Compound	Case	Method	Remark	Result
hydroxylated (-111) face of monoclinic-phase HfO2 bearing 2.3 terminal and 2.3 bridging OH groups per square nanometer	C atom (bonded to H, C and S; one of 2 alike) of intact adsorbed thiophene, adsorbate coverage of 0.76 per nm²	HSE06 ΔSCF on r2SCAN+rVV10 geometries	not checked against measurements	core-level C 1s binding-energy shift (relative to C bonded to H, C and S in gaseous thiophene) -0.63 eV
clean Ru(0001)	C atom (bonded to H, 2 C and Ru; one of 5 alike) of intact adsorbed Ru(EtCp)2, adsorbate coverage of 0.99 per nm²	RPBE ΔSCF on r2SCAN+rVV10 geometries	not checked against measurements; at best metastable, as a reacted form is lower; the hole is probably overscreened in this small cell; a charge-transfer final state, so the main line may lie higher	core-level C 1s binding-energy shift (relative to C bonded to H, 2 C and Ru in gaseous Ru(EtCp)2, 1.43, 1.43 and 2.18 Å from its heavy neighbours, after adding the adsorbate-free surface's work function) 0.29 eV